formula, symmetry, theory, result
Li8TaO6, P-1, r2SCAN meta-GGA, averaged Li self-IFC 91 N/m; averaged Ta self-IFC 429 N/m; averaged O self-IFC 173 N/m
CaSc(BO3)2, R-3, r2SCAN meta-GGA, averaged Ca self-IFC 91 N/m; averaged Sc self-IFC 126 N/m; averaged B self-IFC 516 N/m; averaged O self-IFC 277 N/m
beta-Y5Mg24, -, r2SCAN meta-GGA, averaged Y self-IFC 69 N/m; averaged Mg self-IFC 52 N/m
RbDyO2, R-3m, r2SCAN meta-GGA, averaged Rb self-IFC 54 N/m; averaged Dy self-IFC 227 N/m; averaged O self-IFC 127 N/m
K2GeAs2, Ibam, r²SCAN+rVV10, averaged K self-IFC 27 N/m; averaged Ge self-IFC 178 N/m; averaged As self-IFC 104 N/m
SrZnOS, Cmc21, r2SCAN meta-GGA, averaged Sr self-IFC 107 N/m; averaged Zn self-IFC 139 N/m; averaged O self-IFC 166 N/m; averaged S self-IFC 102 N/m
CoNiSi4, R-3m, r2SCAN meta-GGA, averaged Co self-IFC 275 N/m; averaged Ni self-IFC 223 N/m; averaged Si self-IFC 186 N/m
Ba3BiN, P63/mmc, r²SCAN+rVV10, averaged Ba self-IFC 64 N/m; averaged Bi self-IFC 41 N/m; averaged N self-IFC 80 N/m
Sr2Bi2O5, P21/c, r2SCAN meta-GGA, averaged Sr self-IFC 110 N/m; averaged Bi self-IFC 270 N/m; averaged O self-IFC 131 N/m
Ag2CdSnSeS3, Cm, r²SCAN+rVV10, averaged Ag self-IFC 50 N/m; averaged Cd self-IFC 87 N/m; averaged Sn self-IFC 209 N/m; averaged Se self-IFC 117 N/m; averaged S self-IFC 129 N/m
Ba3LaRhO6, R-3c, r2SCAN meta-GGA, averaged Ba self-IFC 103 N/m; averaged La self-IFC 229 N/m; averaged Rh self-IFC 390 N/m; averaged O self-IFC 122 N/m
BaSe2F10, C2/c, r²SCAN+rVV10, averaged Ba self-IFC 91 N/m; averaged Se self-IFC 492 N/m; averaged F self-IFC 129 N/m
RuAl6, Cmcm, r2SCAN meta-GGA, averaged Ru self-IFC 232 N/m; averaged Al self-IFC 116 N/m
ScNiSn, Pnma, r2SCAN meta-GGA, averaged Sc self-IFC 91 N/m; averaged Ni self-IFC 103 N/m; averaged Sn self-IFC 167 N/m
BeGeN2, I-42d, r2SCAN meta-GGA, averaged Be self-IFC 212 N/m; averaged Ge self-IFC 486 N/m; averaged N self-IFC 356 N/m
RuOCl2, Immm, r²SCAN+rVV10, averaged Ru self-IFC 415 N/m; averaged O self-IFC 290 N/m; averaged Cl self-IFC 116 N/m
ZnO, -, r2SCAN meta-GGA, averaged Zn self-IFC 177 N/m; averaged O self-IFC 204 N/m
Ba2CaGa2P4, C2/m, r²SCAN+rVV10, averaged Ba self-IFC 62 N/m; averaged Ca self-IFC 88 N/m; averaged Ga self-IFC 127 N/m; averaged P self-IFC 112 N/m
PdSiSe3, C2/m, r²SCAN+rVV10, averaged Pd self-IFC 176 N/m; averaged Si self-IFC 237 N/m; averaged Se self-IFC 154 N/m
K2Mg(SeO3)2, R-3m, r2SCAN meta-GGA, averaged K self-IFC 40 N/m; averaged Mg self-IFC 138 N/m; averaged Se self-IFC 603 N/m; averaged O self-IFC 223 N/m
PbSb2O6-type SrSb2O6, -, r2SCAN meta-GGA, averaged Sr self-IFC 97 N/m; averaged Sb self-IFC 607 N/m; averaged O self-IFC 235 N/m
Sr6YSc(BO3)6, R-3, r2SCAN meta-GGA, averaged Sr self-IFC 112 N/m; averaged Y self-IFC 232 N/m; averaged Sc self-IFC 293 N/m; averaged B self-IFC 621 N/m; averaged O self-IFC 299 N/m
half-Heusler LiMgBi, -, r²SCAN+rVV10, averaged Li self-IFC 28 N/m; averaged Mg self-IFC 63 N/m; averaged Bi self-IFC 89 N/m
BaSe, Pm-3m, r²SCAN+rVV10, averaged Ba self-IFC 50 N/m; averaged Se self-IFC 59 N/m
CoFeTa4O12, Cmmm, r²SCAN+U, averaged Co self-IFC 147 N/m; averaged Fe self-IFC 141 N/m; averaged Ta self-IFC 447 N/m; averaged O self-IFC 227 N/m
CuScW2O8, P-1, r2SCAN meta-GGA, averaged Cu self-IFC 160 N/m; averaged Sc self-IFC 175 N/m; averaged W self-IFC 754 N/m; averaged O self-IFC 258 N/m
LiCuVO4, Imma, r2SCAN meta-GGA, averaged Li self-IFC 44 N/m; averaged Cu self-IFC 203 N/m; averaged V self-IFC 727 N/m; averaged O self-IFC 231 N/m
CoSb3 skutterudite, -, r2SCAN meta-GGA, averaged Co self-IFC 204 N/m; averaged Sb self-IFC 148 N/m
La2CuFeO6, R-3, r²SCAN+U, averaged La self-IFC 157 N/m; averaged Cu self-IFC 287 N/m; averaged Fe self-IFC 285 N/m; averaged O self-IFC 151 N/m
PtSnS, Pca21, r2SCAN meta-GGA, averaged Pt self-IFC 217 N/m; averaged Sn self-IFC 192 N/m; averaged S self-IFC 154 N/m
Cs2CuMnCl6, P4/nmm, r²SCAN+U+rVV10, averaged Cs self-IFC 36 N/m; averaged Cu self-IFC 93 N/m; averaged Mn self-IFC 92 N/m; averaged Cl self-IFC 56 N/m
Ni2HfSb, P63/mmc, r2SCAN meta-GGA, averaged Ni self-IFC 107 N/m; averaged Hf self-IFC 135 N/m; averaged Sb self-IFC 190 N/m